Calculated properties

compound & system & theory & remark & energy relative to the bulk rutile (P42/mnm) phase and free HF at 0 K [meV per cation] & energy of the crystal that it was cut from relative to the bulk rutile (P42/mnm) phase [meV per cation] \\
\hline
isolated TiO2(110) slab of 4 cation planes built from the α-PbO2-like Pbcn phase & indices for (a, b, c) = (4.5, 5.5, 4.9) Å, 2 HF(ads) per 35 Å² on each side & r²SCAN+rVV10 & not checked against measurements; these methods wrongly put other TiO2 phases below rutile & -137.1 & -26.6 \\